initially bare Si(100), with buckled dimers (p(2×2)), then modified (added F: 3.4 per nm²), recoil ejection of F from the surface, kick along the outward normal to the F atom, which has 1 F-Si bond to the surface and is outermost, 1.18 nm² cell at 0 K
functional: r²SCAN molecular dynamics
remark: not checked against measurements
est. post-escape outward K.E. of F (recoil energy 6.846 eV): 0.18 eV
est. post-escape outward K.E. of F (recoil energy 8.344 eV): 1.97 eV

Si0.5Ge0.5(100)-(2×1), with one H on each dimer atom, then modified (H replaced by F: 0.8 per nm²), recoil ejection of F from the surface, fluorine at a depth of 0.06 Å from the slab's highest atom, attached through 1 F–Si bond, recoiling perpendicularly outward, 0 K, 1.22 nm² cell
functional: r²SCAN molecular dynamics
remark: not checked against measurements
est. post-escape outward K.E. of F (recoil energy 6.773 eV): 0.17 eV
est. post-escape outward K.E. of F (recoil energy 8.454 eV): 2.12 eV